crystal  space group  system  functional  remark  result
WIrO4  Cmmm  -  DFT-LDA  -  V/N 11 Å³ per atom
Ba2TiSnO6  Pmm2  S substituting for O (site 1 of 5), 1 in 24  HSE06 hybrid DFT  -  calculated largest spacing between adjacent energy levels near the Fermi level 2.894 eV; calculated occupied-unoccupied gap 2.894 eV
NbTaFeO6  Cm  -  DFT-LDA  doubtful: it includes the strain energy of another functional's geometry  enthalpy of mixing ΔH_mix from the C2/m end members FeNb2O6 and FeTa2O6 -0.822 meV/atom
Y6AsBi3Sb2  C2  -  r2SCAN meta-GGA  -  crystallographic density Dx 6.860 g cm⁻³; nearest-neighbor distance averaged over all atoms 3.035 Å; a 7.603 Å; lattice parameter b 13.15 Å; lattice constant c 7.595 Å; β angle of the conventional unit cell 109.4 °